DFT results

An O atom (bonded to 1 In and 2 Ga; 3.24 Å from the defect) at an O vacancy (charge +2; the missing O was bonded to 2 Ga and 1 Zn; nearest metals Zn at 1.9 Å, Ga at 2.1 Å, Ga at 2.7 Å, In at 3.6 Å and Ga at 3.8 Å) in InGaZnO4 in the amorphous phase was studied in DFT-r2SCAN (remark: not checked against measurements; a learned potential made the glass; includes a lasting rearrangement of the glass; without the cell's charged background, about 0.2 eV higher per unit of positive charge; with the core hole its sign may differ), where its ΔEB(O 1s, initial state) with respect to the pristine-film O average equals 0.62 eV and its initial-state chemical shift of the O 1s XPS binding energy from the same atom's defect-free value equals 0.32 eV.